Task: estimate the r2SCAN result for MgPb5SSe5 (space group P2/m) (+1.5% biaxial strain in the (001) plane).
Answer: volume 28.0 Å³/atom

Task: estimate the r²SCAN+D4 result for In4AsSb3 (space group Pmm2).
Answer: volume 33.1 Å³/atom

Task: estimate the r2SCAN result for ordered Sn$_{0.125}$Si$_{0.875}$ (space group Pmm2).
Answer: lattice constant a 3.937 Å, lattice constant b 7.892 Å, lattice constant c 5.579 Å, density 3.021 g/cm³, mean distance to the nearest neighbour 2.381 Å and shortest distance from Sn to its first shell of neighbours 2.538 Å

Q: What does r2SCAN give for C2 Si1 Zr1 (space group P6$_{3}$mc) ((0001) plane strained biaxially by -0.75%)?
A: The energy relative to the unstrained cell is 1.600 meV/atom and the mean in-plane stress, positive in tension is -2.530 GPa.

Task: estimate the MACE-MPA-0 (machine-learned potential) result for Al1 Ca2 Tl3 (space group Cm).
Answer: energy of formation -0.26 eV/atom

Q: What does SevenNet-l3i5 (machine-learned potential) give for HfMoGe (space group Pnma) (+1.5% biaxial strain in the (100) plane) (remark: without LO-TO splitting)?
A: The top optical phonon is 264 cm-1.

Q: What does GFN1-xTB (tight binding) give for ordered Sn$_{0.25}$Ge$_{0.75}$ (space group R-3m) (+2% [11-20] uniaxial strain)?
A: The volume is 26.5 Å³/atom.

Q: What does r2SCAN give for Cd2 P2 Ra1 (space group P-3m1)?
A: The hole mass (harmonic mean over directions) is 0.191 m_e.

Task: estimate the WC result for Ge2 Pb1 Sn3 (space group I-4m2).
Answer: computed band gap 0.00 eV

Task: estimate the r2SCAN result for GdInAl3 (space group I4mm) (remark: not the ground state; without LO-TO splitting).
Answer: top optical phonon 351 cm-1

Q: What does PBEsol give for Cu1 Mn2 Y1 (space group R3m)?
A: The bulk modulus is 124 GPa.

Task: estimate the rev-vdW-DF2 result for B4 Co6 Fe1 Mn1 (space group Amm2).
Answer: computed band gap 0.00 eV

Q: What does PBEsol give for Al1 Ni4 Zn3 (space group I4/mmm) (at 7.5 gigapascals)?
A: The volume is 11.1 Å³/atom.

Task: estimate the LDA result for Ba3 Hf2 S4 Se4 Sr1 (space group P1) (remark: doubtful: it includes the strain energy of another functional's geometry).
Answer: energy of mixing from Ba3SrHf2S8 and Ba3SrHf2Se8 in the C2 structure -5.807 meV/atom

Task: estimate the optB86b-vdW result for C1 Ge2 (space group I-4m2).
Answer: volume 15.3 Å³/atom

Q: What does HSE12 give for Cu3 Ir4 (space group R3) (at 20 gigapascals)?
A: The volume is 12.3 Å³/atom.

Q: What does PET-OMAD-S (machine-learned potential) give for GaAl5N5As (space group Cm)?
A: The volume is 12.1 Å³/atom.

Q: What does r2SCAN give for In2 Mo1 Ti3 (space group P4/mmm) (remark: doubtful)?
A: The Drude plasma energy (along c) is 1.618 eV and the resistivity times mean free path, ρλ (along c) is 30.72 10⁻¹⁶ Ω m².

Q: What does r2SCAN give for As3 Ga4 In1 P2 (space group I-4m2) (remark: without LO-TO splitting)?
A: The top optical phonon is 354 cm-1.

Q: What does r2SCAN give for Bi2 Ca2 O7 (space group C2/m)?
A: The lowest optical phonon at the zone centre (negative if imaginary) is -48.84 cm⁻¹, the mean electronic relative permittivity is 4.042 and the long-wavelength refractive index (mean over directions) is 2.010.

Task: estimate the PBEsol result for La2Mn4Al3GaC2 (space group I4mm).
Answer: energy of mixing from LaMn2Al2C and LaMn2Ga2C in the P4/mmm structure -0.106 meV/atom, Poisson's ratio (Hill average) 0.205, longitudinal speed of sound in a polycrystal 6.607 km/s, transverse speed of sound in a polycrystal 4.023 km/s and elastic Debye temperature 540.9 K

Task: estimate the PET-MAD-S 1.6+D3(BJ) (machine-learned potential) result for Be3 Cd1 S3 Se1 (space group R3m).
Answer: elastic constant C44 33.23 GPa, Poisson's ratio (Hill average) 0.279, longitudinal speed of sound in a polycrystal 5.900 km/s, transverse speed of sound in a polycrystal 3.267 km/s and elastic Debye temperature 420.7 K

Task: estimate the vdW-DF2 result for ordered MgSe$_{0.5}$Te$_{0.5}$ (space group P4/mmm) (remark: without LO-TO splitting).
Answer: top optical phonon 226 cm-1

Task: estimate the PBEsol result for Nb1 P2 Pd2 (space group P-3m1).
Answer: elastic constant C33 231.1 GPa, elastic constant C44 60.18 GPa, Drude plasma energy (mean over directions) 4.953 eV, Drude plasma energy (in the basal plane) 4.652 eV, Drude plasma energy (along c) 5.505 eV and resistivity times mean free path, ρλ (mean over directions) 11.27 10⁻¹⁶ Ω m²